Simulation summary

## α-cristobalite SiO2(101) with 4.9 single silanols per nm², band of the Si-C stretch of CH3 bonded to Si (mixed with the skeletal bend at Si bonded to C, two N and O; one mode per cell) at the reacting site after the step O-H* + SiMe2(NMe2)2 → O-SiMe(NMe2)2* + CH4, 1.6 nm² cell
rev-vdW-DF2 results
remark: such values missed their lab check in r2SCAN+rVV10; the product may have lower forms
harmonic wavenumber: 748 cm-1

## diamond cubic silicon, complex of a H interstitial and substitutional Ge (H_{i}–Ge_{Si}), charge -1, C3v symmetry, local vibrational mode: the highest of 2, mainly a stretch of Si-H
PBEsol at r2SCAN's lattice results
remark: rough, as the stretch pulls hard on its neighbours
harmonic wavenumber (64-site cell, one k-point): 1187 cm-1